Simulation summary

When tetragonal P42/nmc ZrO2 with Al and Ta substituting 6.25% and 6.25% of the cations, respectively (clamped to the polar phase's (001) plane at 0% biaxial strain, in its own lowest orientation, one quasi-random Zr28Al2Ta2O64 cell) is calculated with LDA (remark: the same calculation in r2SCAN+rVV10 missed its lab check), the relative energy with respect to the ferroelectric Pca2_1 film is 2.8 meV per formula unit.

When tetragonal (P42/nmc) ZrO2 with uncompensated vacancies on 1.56% of the O sites (clamped to the polar phase's (111) plane at 0% biaxial strain, in its own lowest orientation, Zr32O63 cell) is calculated with r2SCAN (remark: the same calculation in r2SCAN+rVV10 missed its lab check), the relative energy with respect to the ferroelectric Pca2_1 film is 28.2 meV per formula unit.